Within LC-ωPBE-D3(BJ)/SMD//B3LYP-D4, the aqueous Ge(OH)2F-OGe(OH)3 + HCl reaction (Ge–O cleavage, GeO2 cluster model) (3 further explicit waters, etchant at 1 mol/L, its parts already together, associative path) (remark: this method missed its lab check) is found to have a Gibbs energy of the reactant complex relative to the separated reactants (25 °C) of 10.8 kJ/mol, a Gibbs energy of the first transition state relative to the separated reactants (Ge-Cl forms, 25 °C) of 15.3 kJ/mol, a Gibbs energy of the first intermediate relative to the separated reactants (adduct, 25 °C) of 4.9 kJ/mol, a Gibbs energy of the second transition state relative to the separated reactants (H transfer, 25 °C) of 12.5 kJ/mol, a Gibbs energy of the second intermediate relative to the separated reactants (adduct, 25 °C) of 10.9 kJ/mol and a Gibbs energy of the third transition state relative to the separated reactants (Ge-O breaks, 25 °C) of 32.9 kJ/mol.

Within harmonic transition-state theory on r2SCAN+rVV10//rev-vdW-DF2, the surface reaction PF3_ads → PF2_ads + F_ads on single-crystal Ir(111) (remark: the same calculation in rev-vdW-DF2 missed its lab check on barriers) is found to have a log10 of the forward rate constant in s⁻¹ (200 °C) of -2.4, a log10 of the forward rate constant in s⁻¹ (300 °C) of 0.2, a log10 of the forward rate constant in s⁻¹ (400 °C) of 2.1, a log10 of the backward rate constant in s⁻¹ (300 °C, per site at unit coverages) of 5.1 and a log10 of the reaction probability per collision from the gas (300 °C) of 0.0.

gaseous Ru(EtCp)2 (name: bis(ethylcyclopentadienyl)ruthenium) was studied in PBE0-D3(BJ)//ωB97X-D3(BJ) (remark: not checked against measurements), where its adiabatic ionization energy equals 6.82 eV.

Within r²SCAN, an In atom (neighbours O at 2.08, 2.13, 2.13, 2.18, 2.25 and 2.49 Å; nearest metal Zn at 3.09 Å; 5.25 Å from the defect) at an O vacancy (charge +1; the missing O was bonded to 1 In and 2 Zn; nearest metals Zn at 1.8 Å, In at 2.1 Å, Zn at 2.5 Å, In at 3.5 Å and In at 3.5 Å) in amorphous In-Zn oxide (In:Zn = 2:1) (remark: not checked against measurements; a learned potential made the glass; this method's Ga and In couplings were 30 to 70% too small in two measured radicals; the isotropic part lacks core polarization; this form is never the stable one in HSE06) is found to have an isotropic ¹¹⁵In hyperfine coupling of 36.6 MHz, a principal ¹¹⁵In hyperfine value (smallest in size) of 35.2 MHz, a principal ¹¹⁵In hyperfine value (middle in size) of 35.4 MHz and a principal ¹¹⁵In hyperfine value (largest in size) of 39.1 MHz.

gaseous BH3(NCMe) (NCMe: acetonitrile) was studied in PBE0-D3(BJ), where its dipole moment equals 7.28 D, its HOMO energy equals -7.66 eV, its calculated HOMO-LUMO gap equals 6.96 eV, its zero-point energy equals 202.3 kJ/mol, its standard entropy at 298 K equals 297 J/(mol K) and its harmonic wavenumber of the strongest infrared band equals 2510 cm-1.

Within transition-state theory on HSE06-D3(BJ)//r2SCAN+rVV10, the etch step (*Ge)(*Si)(*SiF)SiF + HF(g) → (*Ge)(*SiF)SiF2 + *SiH (HF breaking the Si-Si back bond; Ge in place of one of the site's Si neighbours) on Si(100)(2×1) with two F atoms per dimer (one on each Si) (1.18 nm² cell) (remark: r2SCAN+rVV10 missed its lab check on barriers) is found to have a log10 of the rate of crossing the barrier in s⁻¹ (from the gas at 1 Torr, per free site, 25 °C) of -18.8, a log10 of the rate of crossing the barrier in s⁻¹ (from the gas at 1 Torr, per free site, 250 °C) of -9.4, a log10 of the rate of crossing the barrier in s⁻¹ (from the gas at 1 Torr, per free site, 600 °C) of -4.3, a log10 of the rate constant of crossing the barrier in s⁻¹ (from the adsorbed state, 25 °C) of -14.3, a log10 of the rate constant of crossing the barrier in s⁻¹ (from the adsorbed state, 250 °C) of -3.0 and a log10 of the rate constant of crossing the barrier in s⁻¹ (from the adsorbed state, 600 °C) of 3.0.

Within HSE06 ΔSCF on r2SCAN+rVV10 geometries, a surface Ga atom (bonded to 5 O; 4.1 Å below the adsorbate-free surface's top heavy atom) beside reacted GaMe3 (split into C2H6Ga (on O) and CH3 (on Ga)) on pristine surface of amorphous InGaZnO4 (coverage 0.86 per nm²) (remark: its lab check passed, but had no case like this; one small patch, and a learned potential made the glass; other products may be lower) is found to have a core-level Ga 2p3/2 binding-energy shift (relative to the substrate's own line) of 0.26 eV.

Within LAK on r2SCAN geometries, a Zn atom (bonded to 4 O; 2.51 Å from the defect) at interstitial H (charge -1; as a hydroxyl; nearest metals Zn at 2.4 Å, Ga at 2.5 Å, Zn at 2.5 Å, Zn at 2.5 Å and Ga at 3.0 Å) in amorphous oxide of Ga and Zn in the atomic ratio 1:2 (remark: such values missed their lab check; a learned potential made the glass; metals trap two of the electrons, and in HSE06 such forms are almost never as stable as charge +1) is found to have a quadrupole coupling C_Q of ⁶⁷Zn of -15.9 MHz.

the surface reaction Si2Cl6* → SiCl2SiCl3* + Cl* on the Ni-terminated δ-Ni2Si(100) surface (axes b < a < c) was studied in harmonic transition-state theory on optB88-vdW//rev-vdW-DF2 (remark: the same calculation in rev-vdW-DF2 missed its lab check on barriers; a pose with a barely broken bond is lower; the saddle is mainly another motion than the bond's breaking), where its log10 of the backward rate constant in s⁻¹ (300 °C, per site at unit coverages) equals -3.1.

a freestanding (001)-oriented tetragonal HfO2 (P42/nmc) thin film with a thickness of 8 cation layers (indexed on a 3.6 × 3.6 × 5.2 Å cell, in-plane lattice relaxed, with areas as cut, bare) was studied in r2SCAN+rVV10 (remark: this method missed its lab check; the film left that phase as it relaxed, and what it became depends on the search), where its change from the bulk in the spacing between cation layers 1 and 2 (counted from the surface, mean of both faces) equals -5.4 %, its change from the bulk in the spacing between cation layers 2 and 3 (counted from the surface, mean of both faces) equals 5.5 %, its change from the bulk in the spacing between cation layers 3 and 4 (counted from the surface, mean of both faces) equals -6.0 % and its change from the bulk in the spacing between cation layers 4 and 5 (counted from the surface, mean of both faces) equals 5.3 %.

Within LDA, GaN (wurtzite), In content 8.33% of cation sites ((0001) film at 0% biaxial strain, one quasi-random Ga44In4N48 cell, single domain) (remark: the same calculation in r2SCAN+rVV10 missed its lab check) is found to have a piezoelectric constant d33,f of a clamped film (along its normal) of 2.21 pm/V.

The etch step (*O)2SiF(OH) + HF(g) + HF(g) → (*O)SiF2(OH) + *OH + HF(g) (HF breaking the Si-O back bond, with a second HF as the proton's relay) on α-quartz SiO2(0001) with 9.7 geminal silanols per nm² (1.44 nm² cell) was studied in r2SCAN+rVV10, where its length of the new Si-F bond in the product equals 1.58 Å and its length of the new O-H bond in the product equals 0.96 Å.

The point defect Fe(Ga) in CuAu-ordered Ga0.5Al0.5As (space group P-4m2) (an ordered alloy, with the pure elements as reservoirs) was studied in r2SCAN with HSE06 band edges (remark: not checked against measurements), where its formation energy with Fermi level in mid gap equals 1.62 eV and its most stable charge with Fermi level in mid gap equals -1 e.

wurtzite GaN alloyed with Be and Si at 8.33% and 8.33% of the cation sites, respectively (stress-free, one quasi-random Ga40Be4Si4N48 cell) was studied in r2SCAN+rVV10 (remark: not checked against measurements), where its longitudinal sound speed along c at open circuit equals 8.40 km/s.

Pentakis(dimethylamido)tantalum adsorbed on a full inhibitor layer of acetic acid (bound by AcOH → C2H3O2* + ½ H2; 7.4 per nm²), less one molecule per cell, on bare W(110) surface (1.48 nm² cell) was studied in r2SCAN+rVV10, where its shortest distance from the molecule's H to an inhibitor's H equals 2.30 Å, its height of the precursor's Ta above the undisturbed layer's top heavy atom equals 4.5 Å and its net Bader charge of the adsorbed molecule equals 0.01 e.

Within HSE06, Ru on Ti's site in tetragonal BaTiO3 (space group P4mm) (remark: the perfect host is probably unstable at 0 K) is found to have a zero phonon line (hole capture at charge 0) of 1.83 eV, a relaxation energy (hole capture at charge 0) of 0.95 eV, a mean phonon energy (hole capture at charge 0) of 72 meV, a lower bound on the Huang Rhys factor (hole capture at charge 0) of 13.1, a classical barrier to nonradiative capture (hole capture at charge 0) of 0.20 eV and an emission peak if radiative (hole capture at charge 0) of 0.88 eV.